First-principles data

Q: What does transition-state theory on HSE06-D3(BJ)//r²SCAN+rVV10 give for bis(acetylacetonato)dicarbonylruthenium adsorbed on methylated a-SiO2 slab modeling SiOCH, bearing 2.8 Si-CH3 groups and 1.4 OH groups per nm² (1.45 nm² periodic slab, gas held at 10 Pa) (remark: not checked against measurements; one patch of a glass that a learned potential made; the slab may have a lower form)?
A: The base-10 logarithm of the equilibrium fractional coverage of the intact adsorbate at 250 °C, without reactions is -5.3.

Q: What does rev-vdW-DF2//r²SCAN+rVV10 give for the reaction O(surface) + F2(g) → 2 F(surface) + 1/2 O2(g) on fluorinated bixbyite In2O3(111), with 3.4 bridging F per nm², after replacing 1.7 O per nm² by 2 F each (1.78 nm² cell) (remark: not checked against measurements)?
A: The coverage-averaged reaction energy, 0 → this coverage is -4.19 eV.

Q: What does DFT-r2SCAN give for V_O defect in the interface region of a-SiO2 on a-InGaZnO4 (at a depth of 1.3 Å in amorphous InGaZnO4 from interface 1) (remark: one site in one model; a metastable level in HSE06; the glass itself may hold the carrier; the same calculation in HSE06 missed its lab check)?
A: The (+1/0) charge transition level above the VBM of amorphous InGaZnO4 is 1.20 eV.

Q: What does DFT-PBEsol give for the cadmium impurity atom on the (111) facet of cubic Pd (Fm-3m, #225) (stepped (557) without reconstruction, close-packed A step with fourfold microfacet, 13.4 Å terrace width, 8.2 Å of step per Cd) (remark: not checked against measurements)?
A: The step binding energy (most stable step site vs. most stable terrace site, positive if the step is favored) is 0.12 eV, the change in step line energy upon Cd segregation from the terrace to the step edge is -15 meV/Å, the log₁₀ of the step/terrace Boltzmann population ratio per site at 25 °C (lowest-energy site of each, dilute limit) is 2.1, the log₁₀ of the step/terrace Boltzmann population ratio per site at 200 °C (lowest-energy site of each, dilute limit) is 1.3 and the log₁₀ of the step/terrace Boltzmann population ratio per site at 400 °C (lowest-energy site of each, dilute limit) is 0.9.

Task: estimate the ωB97X-D3(BJ) result for gaseous BMe2Et (name: ethyldimethylborane).
Answer: B(center)–C(ligand) distance 1.579 angstrom, smallest ∠(C–B–C) 119 deg and θ_max(C–B–C) 121 deg

Q: What does HSE06 on r²SCAN geometries give for a Ga atom (neighbours O at 1.84, 1.85, 1.87 and 1.87 Å; nearest metal Ga at 2.89 Å; 4.46 Å from the defect) at an O vacancy (charge +1; the missing O was bonded to 3 Ga; nearest metals Ga at 1.9 Å, Ga at 2.3 Å, Zn at 2.8 Å, Ga at 3.0 Å and Zn at 3.4 Å) in amorphous Ga-Zn mixed oxide with a molar Ga-to-Zn ratio of 1:1 (remark: not checked against measurements; a learned potential made the glass; this method's Ga and In couplings were 30 to 70% too small in two measured radicals; the isotropic part lacks core polarization; this form is never the stable one in HSE06)?
A: The isotropic hyperfine parameter for ⁶⁹Ga is 59.6 MHz, the ⁶⁹Ga hyperfine tensor eigenvalue closest to zero is 57.3 MHz, the principal value of A(⁶⁹Ga) with the second-largest magnitude is 57.4 MHz and the largest-magnitude principal component of the gallium-69 hyperfine interaction is 64.1 MHz.

Task: estimate the DFT-r2SCAN result for an extra Cu atom in amorphous SiOₓ with x = 1.5 (charge 0, mean over cells' lowest sites) (remark: not checked against measurements; the glass is a bond-switching model; the glass settled further in some cells).
Answer: solution energy with respect to elemental bulk Cu 2.39 eV and insertion energy relative to an isolated Cu atom -1.51 eV

Task: estimate the transition-state theory on HSE06-D3(BJ)//r²SCAN+rVV10 result for the etch step (*Si)2(*SiH)Si(OH) + HF(g) → (*Si)2SiF(OH) + *SiH2 (HF breaking the Si-Si dimer bond) on Si(100)-(2×1), with one OH and one H on each dimer, and every OH on the same side of the row (1.18 nm² cell) (remark: r2SCAN+rVV10 missed its lab check on barriers; a higher saddle may lie on the way; a lower path may exist).
Answer: log10(rate/s⁻¹) per free site, from the gas at 1 Torr and 250 °C -9.4, log10(rate/s⁻¹) per free site, from the gas at 1 Torr and 600 °C -4.4, log10 of the surface reaction rate constant in s⁻¹ at 25 °C, from the adsorbed state -19.3, log10 of the surface reaction rate constant in s⁻¹ at 250 °C, from the adsorbed state -5.3 and log10 of the surface reaction rate constant in s⁻¹ at 600 °C, from the adsorbed state 2.2

Q: What does transition-state theory on r²SCAN+rVV10 (no better than guessing on published processes) give for the initial uptake of dichlorobis(cyclopentadienyl)hafnium after the inhibitor bis(dimethylamino)dimethylsilane (100 Pa; a full layer wherever it stays) on bare Ru(0001) versus amorphous HfO2 with 6.7 OH per nm² (precursor at 10 Pa) (remark: this method missed its lab check on sticking probabilities; first steps on ideal surfaces, not a film's selectivity; one patch of a glass that a learned potential made; the limits are for a further step that takes 1 s or no time; this approach missed its lab check on selectivity; uptake on HfO2 is rough; uptake on Ru(0001) is rough)?
A: The minimum log10 ratio of the uptake rate on Ru(0001) to that on HfO2 at 150 °C is 3.0, the minimum log10 ratio of the uptake rate on Ru(0001) to that on HfO2 at 250 °C is 1.9, the minimum log10 ratio of the uptake rate on Ru(0001) to that on HfO2 at 350 °C is 1.1, the upper limit of log10(R_Ru(0001)/R_HfO2) for uptake at 150 °C is 5.7, the upper limit of log10(R_Ru(0001)/R_HfO2) for uptake at 250 °C is 3.9 and the upper limit of log10(R_Ru(0001)/R_HfO2) for uptake at 350 °C is 2.7.

Task: estimate the DFT-r2SCAN result for a neutral Nb vacancy in NbC (Fm-3m) (rich limits set by the pure elements or spontaneous vacancies, ignoring other compounds) (remark: not checked against measurements).
Answer: formation energy in the Nb-rich limit 3.11 eV and formation energy in the C-rich limit 3.04 eV

Task: estimate the scalar-relativistic CCSD(T) result for an isolated pair of neutral Ne and As atoms (lowest electronic state found, relative to the separate atoms) (remark: not checked against measurements).
Answer: interaction energy at a separation of 0.15 Å 10969.4 eV, interaction energy at a separation of 0.2 Å 6329.3 eV, interaction energy at a separation of 0.25 Å 4053.4 eV, interaction energy at a separation of 0.3 Å 2663.5 eV, interaction energy at a separation of 0.35 Å 1806.0 eV and interaction energy at a separation of 0.4 Å 1263.6 eV

Task: estimate the DFT-r2SCAN result for Li-Hf co-doped wurtzite GaN with 2.08% Li and 4.17% Hf on the cation sites (fully relaxed, single Ga45Hf2LiN48 SQS, single domain) (remark: the same calculation in r2SCAN+rVV10 missed its lab check).
Answer: piezoelectric coefficient d33 3.2 pm/V, piezoelectric coefficient d31 -1.6 pm/V, piezoelectric coefficient d15 -3.0 pm/V and d33,f (clamped film, along c) 2.37 pm/V